DFT results

Ir1 Mg1 Ti1 Zn1 (F-43m) | DFT-PBEsol | mean atomic volume: 15 Å3/atom